Calculated properties

N1 Sc4 Si2 (I4/mmm, no. 139) was studied in MS-PBEl, where its electronic density of states near the Fermi level (within about 0.4 eV) equals 0.642 states/eV per atom.

Within HSE, a neutral gallium-on-iridium antisite defect (Ga_Ir) in Ga1 Ir2 Ni1 Zn2 Zr3 (Cm, no. 8) (calculated in a cell of 27 atoms) is found to have an electronic density of states near the Fermi level (within about 0.4 eV) of 0.457 states/eV per atom.

Within v2-sregTM, a substitutional tantalum impurity at the niobium site (Ta_Nb) (11-fold site) in Nb5 Si3 (Fmmm, no. 69) (1 out of 20) is found to have an electronic density of states near the Fermi level (within about 0.4 eV) of 0.417 states/eV per atom.

Cd substituting for Mg in Mg2YPt9 (P4/mmm) (1 in 4) was studied in r²SCAN, where its electronic density of states near the Fermi level (within about 0.4 eV) equals 0.749 states/eV per atom.

A neutral magnesium-on-palladium antisite defect (Mg_Pd) (5-fold site) in Ge4 Mg1 Pd3 Sr2 (P-4m2, no. 115) (calculated in a cell of 30 atoms) was studied in r²SCAN+SOC, where its electronic density of states near the Fermi level (within about 0.4 eV) equals 0.441 states/eV per atom.

A substitutional lead impurity at the titanium site (Pb_Ti) in FeB-type TiB (with 25% lead) was studied in r²SCAN+SOC, where its electronic density of states near the Fermi level (within about 0.4 eV) equals 0.332 states/eV per atom.

Within GGA-PBEsol, a substitutional hafnium impurity at the zirconium site (Hf_Zr) (14-fold site) in Bi2 Ti1 Zr6 (P-62m, no. 189) (with 16.7% hafnium) is found to have an electronic density of states near the Fermi level (within about 0.4 eV) of 0.789 states/eV per atom.

Au1 Cs2 O4 Pd1 (Amm2, no. 38) was studied in r²SCAN+SOC, where its electronic density of states near the Fermi level (within about 0.4 eV) equals 0.548 states/eV per atom.

Within GGA-PBEsol, a neutral Sc-on-Se antisite (5-fold site) in La3Y3ScSe8 (R-3m) (30-atom cell) is found to have an electronic density of states near the Fermi level (within about 0.4 eV) of 0.542 states/eV per atom.

Within r²SCAN, a neutral strontium vacancy defect (v_Sr) in Ba5 Ca5 Sr2 (C2/m, no. 12) (calculated in a cell of 36 atoms) is found to have an electronic density of states near the Fermi level (within about 0.4 eV) of 1.459 states/eV per atom.

A neutral zirconium-on-nickel antisite defect (Zr_Ni) in Ni1 Si1 Zr1 (Pnma, no. 62) (calculated in a cell of 24 atoms) was studied in HSE, where its electronic density of states near the Fermi level (within about 0.4 eV) equals 0.387 states/eV per atom.

PbGe5Se6 (P-62m) was studied in GGA-PBEsol, where its electronic density of states near the Fermi level (within about 0.4 eV) equals 0.213 states/eV per atom and its highest Γ-point phonon frequency of the simulation cell equals 171.6 cm-1.

δ′-Ti2N was studied in HSE, where its electronic density of states near the Fermi level (within about 0.4 eV) equals 0.302 states/eV per atom.

Co substituting for Cu (next to 1 Au, 1 Cu and 6 Sn) in AuCuSn2 (R-3) (1 in 6) was studied in HSE, where its electronic density of states near the Fermi level (within about 0.4 eV) equals 0.299 states/eV per atom.

A substitutional indium impurity at the silicon site (In_Si) in Cu1 Si1 Y1 (P4/nmm, no. 129) (1 out of 8) was studied in r²SCAN, where its electronic density of states near the Fermi level (within about 0.4 eV) equals 0.374 states/eV per atom.

Within r²SCAN, a neutral W vacancy (site 3 of 4) in TaW4MoN6 (P3m1) (48-atom cell) is found to have an electronic density of states near the Fermi level (within about 0.4 eV) of 0.562 states/eV per atom.

Within revTPSS, LaPd2Rh2Hg (Imm2) is found to have an electronic density of states near the Fermi level (within about 0.4 eV) of 0.944 states/eV per atom and an alloy formation enthalpy from the F-43m parent compounds LaPd4Hg and LaRh4Hg of 34.80 meV atom⁻¹.

Within SOGGA11, V substituting for Ta (3-fold site) in Ta3AlC2 (P63/mmc) (1 in 24) is found to have an electronic density of states near the Fermi level (within about 0.4 eV) of 0.219 states/eV per atom.

Ga substituting for Pt in Pt2B (P63/mmc) (1 in 16) was studied in r²SCAN, where its electronic density of states near the Fermi level (within about 0.4 eV) equals 0.382 states/eV per atom.

Within LDA, Zr2MoB6 (P6/mmm) is found to have an electronic density of states near the Fermi level (within about 0.4 eV) of 0.369 states/eV per atom.

A neutral fluorine vacancy defect (v_F) in F6 Fr2 Hg1 (Fm-3m, no. 225) (calculated in a cell of 36 atoms) was studied in r²SCAN (remark: doubtful: the average over energy may be far from the value at the Fermi level itself, and can even change the other way), where its electronic density of states near the Fermi level (within about 0.4 eV) equals 0.614 states/eV per atom.

Within r²SCAN, a substitutional zinc impurity at the cobalt site (Zn_Co) (site 1 of 4) in Co7 Fe3 (P-6m2, no. 187) (with 14.3% zinc) is found to have an electronic density of states near the Fermi level (within about 0.4 eV) of 0.860 states/eV per atom, a spin polarization near EF of -67.58 %, a net spin magnetization integrated over the cell of 18.16 μ_B and a highest spin magnetic moment among all atomic sites of 2.730 μ_B.

Within MS2, S2 Ta1 (P42/mnm, no. 136) is found to have an electronic density of states near the Fermi level (within about 0.4 eV) of 0.483 states/eV per atom.

Mg1 Pt1 Rh1 Sc1 (P-42m, no. 111) was studied in AM05, where its electronic density of states near the Fermi level (within about 0.4 eV) equals 0.369 states/eV per atom.

A substitutional gold impurity at the rhodium site (Au_Rh) (site 4 of 4) in Pt4 Rh7 Ru1 (P-3m1, no. 164) (with 3.57% gold) was studied in vdW-DF3-opt1, where its electronic density of states near the Fermi level (within about 0.4 eV) equals 1.462 states/eV per atom.

Bi substituting for Sn in Ba4LaSn3O12 (Im-3m) (1 in 6) was studied in HSE, where its electronic density of states near the Fermi level (within about 0.4 eV) equals 0.513 states/eV per atom.

Within r²SCAN+SOC, a substitutional silver impurity at the strontium site (Ag_Sr) (site 1 of 2) in Au1 P1 Sr1 (P-6m2, no. 187) (1 out of 12) is found to have an electronic density of states near the Fermi level (within about 0.4 eV) of 0.131 states/eV per atom.

A substitutional palladium impurity at the copper site (Pd_Cu) in Cu4 In2 Mg1 Ti1 (P4/mmm, no. 123) (1 out of 16) was studied in LDA, where its electronic density of states near the Fermi level (within about 0.4 eV) equals 0.359 states/eV per atom.

Pd substituting for Ni in L10 NiCu (P4/mmm) (1 in 16) was studied in GGA-PBEsol, where its electronic density of states near the Fermi level (within about 0.4 eV) equals 1.512 states/eV per atom.

Within LDA, a neutral tantalum-on-molybdenum antisite defect (Ta_Mo) in Mo2 S8 Ta1 V1 (Imm2, no. 44) (calculated in a cell of 24 atoms) is found to have an electronic density of states near the Fermi level (within about 0.4 eV) of 0.495 states/eV per atom, a spin polarization near EF of -2.25 %, a net spin magnetization integrated over the cell of 1.702 μ_B and a highest spin magnetic moment among all atomic sites of 0.604 μ_B.

A substitutional nickel impurity at the palladium site (Ni_Pd) (next to 6 Sn and 3 Y) in Pd1 Sn1 Y1 (P31m, no. 157) (1 out of 9) was studied in rev-vdW-DF2, where its electronic density of states near the Fermi level (within about 0.4 eV) equals 0.421 states/eV per atom.

PdGaO2 (P63/mmc) was studied in LAK, where its electronic density of states near the Fermi level (within about 0.4 eV) equals 0.129 states/eV per atom.